compound, system, theory, remark, "core-level O 1s binding energy (from the vacuum level of the adsorbate-free surface, calibrated to one measured line) [eV]", core-level O 1s binding-energy shift (relative to the substrate's own line) [eV]
hydroxylated m-HfO₂(-111) slab with 2.3 singly coordinated and 2.3 bridge-bonded OH groups per nm² of surface, "surface O atom (bonded to Hf, and to Mo of the adsorbate; accepting an H bond from O; 0.3 Å above the adsorbate-free surface's top heavy atom; one of 2 alike) beside the adsorbed product of the step O-H* + O-MoO2Cl* → (O)2MoO2* + HCl (earlier: MoO2Cl2 binds at O-H and loses Cl as HCl), adsorbed at an areal density of 0.76/nm²", PBEsol ΔSCF on r2SCAN+rVV10 geometries, "its lab check passed, but had no case like this; the product may have lower forms", 535.37, 0.02
(101)-oriented α-cristobalite SiO₂ with a single-silanol surface concentration of 4.9 × 10¹⁴ cm⁻², "surface O atom (bonded to Si, and to Zr of the adsorbate; 0.4 Å below the adsorbate-free surface's top heavy atom) beside the adsorbed product of the step O-Zr(NMe2)3* + O → O-Zr(NMe2)2(NMeCH2)* + OH (earlier: Zr(NMe2)4 binds at O-H and loses NMe2 as HNMe2), adsorbed at an areal density of 0.61/nm²", PBEsol ΔSCF on r2SCAN+rVV10 geometries, "its lab check passed, but had no case like this; the product may have lower forms", 536.20, -1.75